triclinic Cu2GeTe3 (No. 1), Te_Ge^{×} center (site 1 of 4), 24-atom supercell, elemental reference states; DFT-PBEsol; defect formation enthalpy ΔHf 1.05 eV
orthorhombic Pd2NiSe4 (No. 74), Va_Ni^{×} center, 28-atom supercell, elemental reference states; DFT-r2SCAN; defect formation enthalpy ΔHf 2.07 eV
trigonal MnFe2Co4Pd2 (No. 156), Ni_Pd center (site 2 of 2), 25% Ni doping; MS-PBEl; electronic density of states near the Fermi level (within about 0.4 eV) 0.792 states/eV per atom; DOS spin polarization near EF -54.69 %; total spin moment per cell 34.99 μB; highest spin moment of any atom 3.433 μB
trigonal MgCdZn2Te4 (11-20) (No. 156), 4.4 Å thick layer; DFT-r2SCAN; γ_surf 0.24 J/m²